{"compound": "C-on-O substitutional defect near the amorphous HfO₂/amorphous InGaZnO₄ heterointerface", "system": "6.1 Å into the amorphous InGaZnO4 from interface 1", "method": "TASK", "remark": "one site in one model; the glass itself may hold the carrier; includes a wider rearrangement of the stack; an unsure charge correction; the same calculation in HSE06 missed its lab check", "E(+6/+4) − E_V, with E_V of amorphous InGaZnO₄ [eV]": 2.46}
{"compound": "W_Ga + H near the interface of amorphous SiO₂ on amorphous InGaZnO₄", "system": "0.3 Å into the amorphous InGaZnO4 from interface 1", "method": "DFT-HSE06", "remark": "one site in one model; one charge is only metastable; the glass itself may hold the carrier; the passivant doesn't stay bonded at the defect; includes a wider rearrangement of the stack; its depth differs with its charge; not checked against measurements", "E(+2/+1) − E_V, with E_V of amorphous InGaZnO₄ [eV]": 3.60, "E(+2/0) − E_V, with E_V of amorphous InGaZnO₄ [eV]": 3.57}
{"compound": "N_O + H near the interface of amorphous Al₂O₃ on amorphous InGaZnO₄", "system": "2.7 Å into the amorphous InGaZnO4 from interface 2", "method": "TASK", "remark": "one site in one model; the glass itself may hold the carrier; the passivant doesn't stay bonded at the defect; a nearby site is lower; a lower state of another sort isn't counted; includes a wider rearrangement of the stack; an unsure charge correction; its depth differs with its charge; the same calculation in HSE06 missed its lab check", "E(+6/+3) − E_V, with E_V of amorphous InGaZnO₄ [eV]": 0.64}